DFT results

| Compound | Case | Functional | Remark | Result |
|---|---|---|---|---|
| ZB GaAs | Mo_i, neutral point defects, number density 1·10²⁰ cm⁻³ | HSE06 (partly with r²SCAN force constants) + T-matrix and Boltzmann transport | the same calculation in r2SCAN missed its lab check; from a small supercell, whose images affect the defect strongly | LTC at 300 K with the defect modelled as massless and altering only the interatomic force constants 25.6 W m⁻¹ K⁻¹ |
| aqueous cleavage of the Hf-O bond of Hf(OH)3-OZr(OH)3 (a cluster model of doped or mixed HfO2) by H2O2 (keeping its O-O bond) | pathway with the entering group first bound to the metal, at 1 M etchant with 3 more explicit waters | ωB97M-V/SMD//B3LYP-D4 | this method missed its lab check; the change with temperature is unreliable; the metal has fewer neighbors than in many solids, so may react far more easily than its film; the metal may hold too few waters; ωB97M-V's barriers on metals are below measured ones; forms with a further bridge, which can be much lower, were left out | overall free-energy barrier ΔG‡ (80 °C, largest climb from the reactants or any earlier minimum) 57.7 kJ mol⁻¹; log₁₀(k_TST/s⁻¹) per bond (80 °C, [etchant] = 1 M) 4.3 |
| amorphous HfO2 with 6.7 OH per 100 Å² of surface | reaction [C4H9S]* + HfCp2Me2 → Me* + [C4H9S]Hf(C5H5)2Me (HfCp2Me2 = bis(cyclopentadienyl)dimethylhafnium) at a full inhibitor layer of butanethiol (bound by BuSH + OH* → C4H9S* + H2O; 3.3 per nm²), less one molecule per cell,, 1.19 nm² supercell | r²SCAN+rVV10 | an unconfirmed saddle; one patch of a glass that a learned potential made | q_Bader of the reacting S atom at the transition state -0.68 e; q_Bader of the reacting C atom at the transition state -0.56 e |
| bare Ru(0001) | reaction Hf(NMe2)4 → Hf(NMe2)3* + NMe2* (Hf(NMe2)4 = tetrakis(dimethylamido)hafnium) at a full inhibitor layer of butylphosphonic acid (bound by BuPO3H2 → PC4H10O3* + ½ H2; 5.7 per nm²), less one molecule per cell,, 1.57 nm² cell, gas at 10 Pa | transition-state theory on rev-vdW-DF2//r²SCAN+rVV10 | not checked against measurements; a surface atom is drawn up, over an unknown barrier; from a constrained structure, not a true saddle; the reference layer relaxed to a lower form; with estimated vibrations | log10 of the rate constant from the adsorbed state in s⁻¹ at 250 °C -55.8 |